Calculated properties

Compound  Symmetry  Case  Theory  Remark  Defect formation energy [eV]
Ge1 In1 Ni1  F-43m  Ge_In^{0}, 24-atom simulation cell, with respect to the elemental phases  MACE-MPA-0 (machine-learned potential)  -  -0.20
As1 Ba1 P1 Pd2  I4/mmm  V_P^{0}, 30-atom simulation cell, with respect to the elemental phases  mBEEF  doubtful: it includes the strain energy of another functional's geometry  0.67